First-principles data

With r²SCAN+rVV10, we obtain for the (10-10) surface of CaAgSb in P63mc (ending in AgSb over 2 Ca) a surface energy of 1.15 J/m².
With r²SCAN with HSE06 band edges, we obtain for the Zn vacancy (V_Zn) in ordered ZnSe0.25S0.75 in R3m (3a (0, 0, 0), allowed μ_i giving the lowest defect ΔH_f) a formation energy with Fermi level in mid gap of 0.88 eV.
With r²SCAN+rVV10 with HSE06 band edges, we obtain for the Al vacancy (V_Al) in Ga2AlSb3 in I-4m2 (Δμ at the growth limit of lowest defect ΔH_f) a formation energy with Fermi level in mid gap of 1.57 eV.
Calculations on CaSn2O4 in Imma with r2SCAN yield a nearest neighbours (Sn–O) of 2.08 Å and a nearest neighbours (Ca–O) of 2.32 Å.
Calculations on the (0001) face of Bi2Ge2S5 in P-3m1 (S termination above Bi, from the bulk band edges) with r²SCAN+rVV10 yield an ionization potential of 5.74 eV.
With r2SCAN, we obtain for the (103) face of CeCo2Ge2 in I4/mmm (Co termination above Ge) a moment within spheres of topmost atoms (Co) of 0.54 μB and a moment within spheres of topmost atoms (Ce) of 0.92 μB.
With r²SCAN with HSE06 band edges, we obtain for Co on Hf's site in Ca6HfO8 in Fm-3m (remark: further charges may be stable) a transition level above valence band (-1/-2) of 3.73 eV, a transition level below conduction band (-1/-2) of 2.12 eV, a transition level above valence band (-2/-3) of 5.45 eV and a transition level below conduction band (-2/-3) of 0.40 eV.
With r2SCAN, we obtain for a random alloy of Bi2O2Te0.125Se0.875 in I4/mmm a volume of 18.9 Å³ per atom.
Calculations on the (010) face of CrSb(PO4)2 in P21/m (2 O termination above CrSbP2O4, from the bulk band edges) with HSE06 yield an electron affinity of 4.19 eV.
With r2SCAN, we obtain for a configurationally random alloy of Cu2Hg0.75Co0.25GeS4 in I-42m a volume of 19.4 Å³ per atom.
With r2SCAN, we obtain for a neutral Mo vacancy in Mo3S4 in R-3 (Mo-rich) a unrelaxed formation energy of 3.03 eV and a change of net moment of 0.0 μB.
Calculations on the Al-N pair (Al_La–N_O) in A-La2O3 with PBE0 (remark: N_O(+4) may not be converged) yield a binding energy (positive if they attract) (Al_La(0) + N_O(+4) → Al_La–N_O(+4)) of 1.49 eV.
With r²SCAN+rVV10, we obtain for the (0001) surface of Tl2Pb(SeO4)2 in R-3m (ending in Tl over 3 O, from the bulk band edges) an electron affinity of 2.16 eV.
With r²SCAN+rVV10 with HSE06 band edges, we obtain for interstitial W in 2H-WSe2 in P63/mmc a transition level above valence band (-1/-2) of 1.25 eV and a transition level below conduction band (-1/-2) of 0.25 eV.
Calculations on the (001) face of AuAl in P21/m (a half-occupied layer of Al termination above Au) with r2SCAN yield a work function of 4.44 eV.
Calculations on the (001) face of Nd3Ni2Sn7 in Cmmm (NdNi2Sn4 termination above Nd2Sn3) with r2SCAN yield a work function of 4.28 eV.
With r2SCAN, we obtain for electron self-trapping in langasite-type Ca3Al3NbSi2O14 a trapping energy of 0.92 eV, a level below conduction band of 2.33 eV, a distortion energy of 1.41 eV and a hopping barrier of 0.36 eV.
Calculations on a substitutional O impurity at the As site (O_As) in Ba2SrAs4 in Fdd2 (site multiplicity 16, Wyckoff letter b, coordinates 0.09, 0.33, 1.0) with r²SCAN+rVV10 with HSE06 band edges (remark: further charges may be stable) yield a transition level above valence band (+1/-1) of 0.68 eV and a transition level below conduction band (+1/-1) of 0.50 eV.
Calculations on the Bi vacancy (V_Bi) in Sr2MgBiSb in Cmc21 (Δμ at the growth limit of lowest defect ΔH_f) with r²SCAN+rVV10 with HSE06 band edges yield a formation energy with Fermi level in mid gap of 1.23 eV.
Calculations on a substitutional C impurity at the O site (C_O) in lithiowodginite (LiTa3O8) (8f site at (0.12, 0.2, 0.6)) with r²SCAN with HSE06 band edges (remark: further charges may be stable) yield a zero phonon line (electron capture at charge +3) of 2.55 eV, a relaxation energy (electron capture at charge +3) of 1.07 eV, a mean phonon energy (electron capture at charge +3) of 93 meV, a classical barrier to nonradiative capture (electron capture at charge +3) of 0.51 eV, an emission peak if radiative (electron capture at charge +3) of 1.48 eV and an emission width at 300 K (electron capture at charge +3) of 0.76 eV.
Calculations on interstitial Se (Se_i) in zinc-blende MgSe in F-43m with r²SCAN+rVV10 with HSE06 band edges yield a transition level above valence band (+2/+1) of 0.17 eV, a transition level below conduction band (+2/+1) of 3.50 eV, a transition level above valence band (+1/0) of 0.68 eV, a transition level below conduction band (+1/0) of 2.99 eV, a transition level above valence band (0/-2) of 3.46 eV and a transition level below conduction band (0/-2) of 0.20 eV.
Calculations on the (111) face of KLi3GeO4 in P-1 (2 Li termination above Li) with r2SCAN yield a surface energy of 0.57 J/m².
With r2SCAN, we obtain for the (101) surface of Ba3AlO5 in I4/mcm (ending in O over O and Ba) a work function of 5.26 eV.
Calculations on Ta4Pd3S16 in C2/m with r²SCAN+rVV10 yield a calculated layer band gap of 0.00 eV.
With HSE06, we obtain for Al on Si's site next to interstitial Cu in diamond cubic Si in Fd-3m a net spin moment (charge 0) of 0 μB.
With r2SCAN, we obtain for the (112) face of SrAgAsO4 in Cmcm (O termination above O, from the bulk band edges) an ionization potential of 5.39 eV.
With r²SCAN with HSE06 band edges, we obtain for a substitutional Mg impurity at the Ca site (Mg_Ca) in CaP2O6 in Cc (4a (-0.0, 0.43, 0.51), allowed μ_i giving the lowest defect ΔH_f) a formation energy with Fermi level in mid gap of 0.81 eV.
Calculations on a configurationally random alloy of ZrSe0.75S2.25 in P21/m with r²SCAN+rVV10 yield a mixing energy of 8.0 meV/atom, an interaction parameter of 0.057 eV per shared site, a density of 4.24 g/cm³ and a volume above Vegard's law of 0.5 %.
With HSE06, we obtain for the (110) face of ordered MgSe0.75S0.25 in Pmn21 (MgSe termination above MgSe and MgSe, from the bulk band edges) an electron affinity of 3.05 eV.
With HSE06, we obtain for the C-C pair (C_As–C_As) in AlAs (remark: shallow levels aren't counted) an only stable charge of -2 e.
With r2SCAN, we obtain for the (103) face of BaNi2Al5 in Immm (Ni termination above BaAl5) an outer atoms move out from slab middle (Ni) of -0.41 Å.
Calculations on Ti on In's site next to interstitial O in bixbyite In2O3 in Ia-3 with HSE06 yield a net spin moment (charge +2) of 1 μB, a net spin moment (charge +1) of 0 μB and a net spin moment (charge -1) of 0 μB.